We ran CHGNet 0.3.0 (machine-learned potential) on trigonal NbTa2O6 (#164) (+1.2% (0001) biaxial strain) and found that its lowest optical phonon at the zone centre (negative if imaginary) is 69.23 cm⁻¹.